compound & space group & system & functional & average volume per atom [Å³/atom] \\
\hline
ordered Ba₀.₅Sr₀.₅RuO₃ & Amm2, No. 38 & - & DFT (r2SCAN) & 13 \\
La₂PdNiGa₄ intermetallic & Amm2, No. 38 & ε_[010] = +0.5%, uniaxial & revPBE & 22 \\